At the DFT (r2SCAN) level, lithium oxalate (Li<sub>2</sub>C<sub>2</sub>O<sub>4</sub>) [#12] shows a total magnetic moment per atom of 0.00 μB/atom.
According to r²SCANh, Cl4 K1 Li1 Zn1 [#3] has a total magnetic moment per atom of 0.00 μB/atom.
At the DFT-PBE level, Ca2 Fe1 Nb1 O6 [#14] shows a total magnetic moment per atom of 0.00 μB/atom.
At the DFT (r2SCAN) level, Ga1 Mn1 Ni1 [#129] shows a total magnetic moment per atom of 0.00 μB/atom.